{"formula": "K2CaI3Br", "sg": "Cm", "xc": "SevenNet-l3i5+D3(BJ) (machine-learned potential)", "E_form [eV/atom]": -1.9}
{"formula": "LaPd4Zn2", "sg": "I4/mmm", "xc": "PBEsol", "density of states within about 0.2 eV of the Fermi energy [states/eV per atom]": 0.400, "G_Hill [GPa]": 31.28, "E_VRH [GPa]": 86.95, "elastic stiffness coefficient c11 [GPa]": 174.6, "elastic stiffness coefficient c12 [GPa]": 136.2, "elastic stiffness coefficient c13 [GPa]": 91.90}
{"formula": "Zr3NiPdCuAl3", "sg": "P-6, No. 174", "xc": "r2SCAN", "e-ph resistivity at 300 K (I ∥ ab) [uOhm cm]": 118.8, "phonon-limited electrical resistivity ρc at 300 K [uOhm cm]": 33.56, "λep": 0.307, "mean free path le of conduction electrons at 300 K [nm]": 4.615}
{"formula": "TbSCl", "sg": "P4/nmm, No. 129", "xc": "HSE06", "magnetic moment per atom [μB per atom]": 2.0}
{"formula": "Nb-V compound NbV5", "sg": "P-3m1, No. 164", "xc": "PET-MAD-S 1.6 (machine-learned potential)", "remark": "without LO-TO splitting", "ω_max(Γ) [cm^-1]": 244}
{"formula": "lithium zirconium iridium germanide LiZrIrGe", "sg": "F-43m, No. 216", "xc": "TM", "mean atomic volume [Å³/atom]": 15}
{"formula": "Cd3Zn3S2Te4", "sg": "P3m1, No. 156", "xc": "evGW0@r2SCAN", "theoretical min. direct gap [eV]": 1.103}
{"formula": "PtTe5", "sg": "P2/m", "case": "+1.12% shear strain between [010] and [100]", "xc": "r2SCAN", "nearest-neighbor distance averaged over all atoms [angstrom]": 2.775, "smallest first-neighbour distance of platinum [angstrom]": 2.720, "longest Pt–neighbour distance in the first coordination sphere [angstrom]": 2.734}
{"formula": "Ba2RuRhSn2", "sg": "P-4m2", "xc": "HSE06", "density of states within about 0.2 eV of the Fermi energy [states/eV per atom]": 0.557, "G_Hill [GPa]": 23.05, "E_VRH [GPa]": 56.81, "elastic stiffness coefficient c11 [GPa]": 108.8, "elastic stiffness coefficient c12 [GPa]": 37.50, "elastic stiffness coefficient c13 [GPa]": 17.24}
{"formula": "InBSb2", "sg": "P-4m2", "case": "+2% uniaxial strain along [100]", "xc": "PET-OMat-S (machine-learned potential)", "energy relative to the unstrained structure [meV per atom]": 1.814, "uniaxial stress (tension positive) [GPa]": 1.169}
{"formula": "magnesium cadmium zinc sulfide MgCdZnS3", "sg": "R3m, No. 160", "xc": "TPSS", "E_form [eV/atom]": -0.9}
{"formula": "Pb2Cd2S3Te", "sg": "Pm, No. 6", "case": "+4.5% strain along [010], no Poisson relaxation", "xc": "r2SCAN", "energy relative to the unstrained structure [meV per atom]": 9.956, "uniaxial stress (tension positive) [GPa]": 2.269}
{"formula": "YAgTe2", "sg": "P-3m1", "xc": "HSE06", "mean atomic volume [Å³/atom]": 29}
{"formula": "W3SiGe5", "sg": "C2, No. 5", "case": "+3.6% [001]/[010] shear strain", "xc": "r2SCAN", "wavenumber of the lowest-lying optical phonon at the Brillouin zone centre (negative if imaginary) [cm^-1]": 114.9}
{"formula": "KNi2Se2", "sg": "I4/mmm", "case": "at 12 GPa", "xc": "HISS", "remark": "doubtful: it relaxed to a cell whose proportions differ from the given one's by over 8%", "density of states within about 0.2 eV of the Fermi energy [states/eV per atom]": 0.517}
{"formula": "Fe-Co compound Fe3Co2", "sg": "Fmmm, No. 69", "xc": "PBEsol", "density of states within about 0.4 eV of the Fermi energy [states/eV per atom]": 0.934, "degree of spin polarisation around EF [%]": -38.70, "highest spin moment of any atom [μB]": 2.588}
{"formula": "CdS (cadmium monosulfide)", "sg": "P4_2/mnm, No. 136", "case": "-2.4% strain applied along the [110] axis", "xc": "r2SCAN", "average transverse strain [%]": 0.771}
{"formula": "Sc-Rh-Zn-Cd compound ScRhZn2Cd2", "sg": "Imm2, No. 44", "xc": "WC", "remark": "doubtful: it includes the strain energy of another functional's geometry", "E_mix (ref. ScRhZn4 and ScRhCd4, both F-43m) [meV per atom]": 47.05}
{"formula": "vanadium molybdenum phosphide VMoP2", "sg": "Pmc2_1, No. 26", "xc": "optB88-vdW", "density of states within about 0.2 eV of the Fermi energy [states/eV per atom]": 0.614}
{"formula": "rhombohedral diantimony tritelluride", "case": "-0.8% strain applied along the [1-100] axis", "xc": "optB88-vdW", "remark": "doubtful: the gap is so narrow that the bands may be crossed or inverted", "theoretical min. direct gap [eV]": 0.026}
{"formula": "zirconium gallium phosphide Zr2GaP", "sg": "Cmcm, No. 63", "xc": "BEEF-vdW", "density of states within about 0.2 eV of the Fermi energy [states/eV per atom]": 0.434}
{"formula": "cobalt aluminum germanide CoAlGe", "sg": "P4/nmm, No. 129", "xc": "SevenNet-l3i5 (machine-learned potential)", "mean atomic volume [Å³/atom]": 14}
{"formula": "PtSeTe", "sg": "P-3m1, No. 164", "case": "-2.25% strain applied along the [1-100] axis", "xc": "PBEsol", "theoretical Eg [eV]": 0.0}
{"formula": "Sc4Ru3Ir", "sg": "Im-3m", "xc": "LDA (VWN)", "remark": "doubtful: it includes the strain energy of another functional's geometry", "E_mix (ref. ScIr and ScRu, both Pm-3m) [meV per atom]": -25.80}
{"formula": "SiGeSb", "sg": "P-3m1, No. 164", "xc": "r2SCAN+SOC", "E_form [eV/atom]": 0.3}
{"formula": "Pb2CdS2Se", "sg": "P-3m1", "case": "at 1 GPa", "xc": "r2SCAN", "mean atomic volume [Å³/atom]": 25}
{"formula": "MgMn3SeTe3", "sg": "C2, No. 5", "xc": "WC", "remark": "doubtful: it includes the strain energy of another functional's geometry", "E_form [eV/atom]": -0.2}
{"formula": "LaLuCu2O2Se2", "sg": "P4mm, No. 99", "case": "-0.8% strain applied along the [100] axis", "xc": "r2SCAN", "static k value": 21}
{"formula": "rubidium yttrium thallium selenide RbY2TlSe4", "sg": "P-6m2, No. 187", "xc": "PET-MAD-S 1.6 (machine-learned potential)", "E_form [eV/atom]": -1.8}
{"formula": "Al3BP3As", "sg": "Pmm2, No. 25", "case": "biaxially strained by -0.75% in the (001) plane", "xc": "HSE06", "theoretical min. direct gap [eV]": 1.527}
{"formula": "Sb2Se2Te", "sg": "R-3m, No. 166", "case": "-1% strain applied along the [11-20] axis", "xc": "r2SCAN+D3(BJ)", "lattice parameter a [angstrom]": 4.111, "cell length c [angstrom]": 29.60, "volumetric mass density [g cm⁻³]": 6.124, "nearest-neighbor distance averaged over all atoms [angstrom]": 2.866, "smallest first-neighbour distance of antimony [angstrom]": 2.799, "longest Sb–neighbour distance in the first coordination sphere [angstrom]": 3.140, "experimental value": "unstrained Sb2Se2Te (tetradymite type, R-3m): a = 4.115 Å"}
{"formula": "ZrSnS4", "sg": "P2/m", "xc": "HSE06+D3(BJ)", "theoretical Eg [eV]": 0.6}